According to rev-vdW-DF2, the reaction Zr(CH3O)(MeCp)(CH3)* → Zr(MeCp)(CH3)* + CH3O* on Al-terminated D023-ZrAl3(110) has a breaking Zr-O bond distance at the TS of 3.20 Å, an abs(ν_imag) at the TS, rigid slab of 146 cm⁻¹, a Bader charge on the adsorbate in the transition state (net) of -0.78 e and a zero-point energy correction to the forward activation energy of -0.04 eV.